When RbZnI<sub>3</sub> (Cmc2<sub>1</sub>, no. 36) is calculated with HSE06 hybrid DFT, the calculated band-gap energy is 4.16 eV.
When Pt<sub>4</sub>Ge<sub>4</sub>TeS<sub>3</sub> (R3, no. 146) is calculated with evGW@r2SCAN, the calculated band-gap energy is 1.30 eV.
When LiAgHgSiSe<sub>3</sub>Te (P1, no. 1) is calculated with HSE06 hybrid DFT, the calculated band-gap energy is 1.33 eV.
We ran DFT-LDA on La<sub>2</sub>InGe<sub>3</sub>Al<sub>4</sub> (Amm2, no. 38) and found that its calculated band-gap energy is 0.00 eV.
We ran HSE06 hybrid DFT on MgMn<sub>2</sub>Hg<sub>2</sub>Te<sub>5</sub> (Imm2, no. 44) (keeping the MgCd<sub>2</sub>Hg<sub>2</sub>Te<sub>5</sub> lattice) and found that its calculated band-gap energy is 1.06 eV.
When AlGaN<sub>2</sub> (Pmc2<sub>1</sub>, no. 26) is calculated with HSE06 hybrid DFT, the calculated band-gap energy is 4.39 eV.
When Si0.5Ge0.5 (alloy, amorphous) is measured, the optical gap is 1.45 eV (film, hydrogenated a-Si,Ge:H, about 50 at.% Ge, glow discharge, Tauc plot). We ran GW (G0W0@HSE06) on SiGe (P-6m2, no. 187) and found that its calculated band-gap energy is 1.10 eV.
In experiments on Cd0.4Zn0.6O (alloy, wurtzite, P63mc), the optical gap is 2.95 eV (direct, electrodeposited polycrystalline film, optical transmission). We ran DFT (PBEsol) on Cd<sub>2</sub>Zn<sub>3</sub>O<sub>5</sub> (Cm, no. 8) ([100] axis strained uniaxially by -1.2%) (remark: doubtful: the gap is so narrow that the bands may be crossed or inverted) and found that its calculated band-gap energy is 0.02 eV.
When NbWC (P4/nmm, no. 129) is calculated with r2SCAN meta-GGA, the calculated band-gap energy is 0.00 eV.
We ran HSE12s+SOC on LuCuSi (P6<sub>3</sub>/mmc, no. 194) and found that its calculated band-gap energy is 0.00 eV.
We ran r2SCAN meta-GGA on Zn3Sn (R-3m) and found that its calculated band-gap energy is 0.00 eV.
When Cs2GeF2Cl4 (I4/mmm) (+1% biaxial strain in the (001) plane) is calculated with DFT (PBEsol), the calculated band-gap energy is 3.09 eV.
We ran HSE06 hybrid DFT on MgHg<sub>2</sub>Zn<sub>3</sub>Te<sub>6</sub> (P3m1, no. 156) and found that its calculated band-gap energy is 1.14 eV.
When ZrO2 (P42/nmc) is measured, the band gap is 5.8 eV (tetragonal). We ran GLLB-SC on ZrO<sub>2</sub> (P4<sub>2</sub>/nmc, no. 137) and found that its calculated band-gap energy is 7.19 eV.
We ran DFT (PBEsol) on CaYAsS (R3m, no. 160) (keeping the CaYPS lattice) and found that its calculated band-gap energy is 0.00 eV.
When RbZn<sub>5</sub> (P6/mmm, no. 191) is calculated with DFT (PBEsol), the calculated band-gap energy is 0.00 eV.
We ran HSE06 hybrid DFT on Cu3Si (Pmm2) and found that its calculated band-gap energy is 0.00 eV.
When KCdSbCl6 (P312) (-3% biaxial strain in the (0001) plane, other dimensions held) is calculated with HSE06 hybrid DFT, the calculated band-gap energy is 4.30 eV.
We ran r2SCAN meta-GGA on Sc<sub>2</sub>InSe (R3m, no. 160) and found that its calculated band-gap energy is 0.00 eV.
Experiment gives Ga2O3 (C2/m) a band gap of 4.8 eV (approximate). We ran B1WC on Ga<sub>2</sub>O<sub>3</sub> (R3m, no. 160) and found that its calculated band-gap energy is 3.42 eV.
We ran TASK on InGa<sub>4</sub>P<sub>2</sub>Sb<sub>3</sub> (R3m, no. 160) (remark: doubtful: so small a gap may close between the k-points) and found that its calculated band-gap energy is 0.09 eV.
When Pt2Sn (I4/mmm) is calculated with HSE12, the calculated band-gap energy is 0.00 eV.
When Bi<sub>2</sub>O<sub>2</sub>Se (I4/mmm, no. 139) ([001] axis strained uniaxially by +0.5%) is calculated with HSE06 hybrid DFT, the calculated band-gap energy is 1.18 eV.
When GeSi<sub>3</sub>O<sub>8</sub> (P-4, no. 81) is calculated with HSE06 hybrid DFT, the calculated band-gap energy is 7.13 eV.